DFT results

Within r2SCAN, K2Na2PdPtAs4 [C2/m] is found to have a formation energy of -0.62 eV/atom.

Within HSE06, a neutral Al vacancy (V_Al) (site 4 of 5) in ScAl5N6 (scandium aluminum nitride) [P3m1] (48-atom cell, μi = μi(pure element)) is found to have a formation energy of 9.31 eV.

Within r2SCAN, the La-Ni compound La3Ni [Pnma] is found to have a volume of 30.3 Å³/atom.

Ni2PbPtO6 (nickel lead platinum oxide) [R3] was studied in PBEsol, where its lattice constant a equals 5.234 Å and its lattice constant c equals 13.91 Å.